DFT results

According to rev-vdW-DF2, BSe (R-3m, #166) (+1% isotropic strain within the (0001) plane) has an average volume per atom of 17 Å³/atom. At the DFT (PBEsol) level, Ge3S2Se2Sn (R3m, #160) shows a cell parameter a of 3.904 Å, a lattice constant c of 39.43 Å, a calculated density of 5.347 g/cc, a mean nearest-neighbour (NN) spacing of 2.663 Å, a minimum first-shell distance around Se of 2.669 Å and a longest Se bond length in the first coordination shell of 2.923 Å. According to Stillinger-Weber (force field), HgS3Te2Zn4 (Imm2, #44) has a GH of 26.05 GPa, a Hill-averaged Young's modulus of 70.66 GPa, a Poisson's ratio from the Hill-averaged bulk and shear moduli of 0.356, a longitudinal wave velocity of the polycrystalline aggregate of 4.570 km/s, a polycrystalline shear wave velocity of 2.160 km/s and a Debye temperature from elastic constants of 250.2 K. At the AM05 level, KSeBiS (Cm) (remark: doubtful: this method may have relaxed the cell to another structure than the given one) shows an average volume per atom of 33 Å³/atom. According to hybrid DFT (HSE06), BaN6 (P2_1/m, #11) has a mean separation ⟨d⟩ between barium and its 9 closest neighbors of 2.938 Å. According to PET-OMat-S (machine-learned potential), PdPt3Y4 (P4/mmm, #123) has a bulk modulus B0 of 104 GPa. According to TM, NiRu (R-3m, #166) has a density of electronic states g(E) within roughly 0.2 eV on either side of the Fermi level of 1.276 states/eV per atom and a Fermi-surface average of vF of 3.792 10⁵ m/s. At the DFT (r2SCAN) level, Sc2HfAu (P4/mmm) shows a density of electronic states g(E) within roughly 0.2 eV on either side of the Fermi level of 1.065 states/eV per atom and a Fermi-surface average of vF of 2.734 10⁵ m/s. According to HSE12s, Hf3VN4 (P-6m2) (on the lattice of Hf3NbN4) has a calculated VBM–CBM gap of 0.0 eV. According to MACE-MPA-0 (machine-learned potential), AsAuCaSr (F-43m, #216) has a lowest ω_opt(Γ) (< 0 if imaginary) of 72.13 1/cm. According to HSE06+D3, AlBiCl6 (P312, #149) has a calculated density of 3.289 g/cc, a mean nearest-neighbour (NN) spacing of 2.381 Å, a cell parameter a of 6.537 Å, a lattice constant c of 6.120 Å and an avg. NN distance at the Al site (6 neighbors) of 2.334 Å. According to hybrid DFT (HSE06), AlB2GaSb4 (Amm2, #38) has a calculated VBM–CBM gap of 0.5 eV. According to SOGGA, GeN2Na2 (I4/mmm, #139) (under biaxial strain of +1.5% in the (100) plane, other dimensions fixed) has a lowest ω_opt(Γ) (< 0 if imaginary) of 102.4 1/cm. At the DFT (PBEsol) level, C2LiO2 (C2/m, #12) (-1% isotropic strain within the (010) plane) shows an average volume per atom of 11 Å³/atom. At the hybrid DFT (HSE06) level, Sr2TiAlO6 (Fm-3m) shows a density of electronic states g(E) within roughly 0.2 eV on either side of the Fermi level of 0.347 states/eV per atom. According to DFT (PBEsol), BrHITl (Ima2, #46) has a longitudinal wave velocity of the polycrystalline aggregate of 2.033 km/s, a polycrystalline shear wave velocity of 1.071 km/s and a Debye temperature from elastic constants of 115.5 K.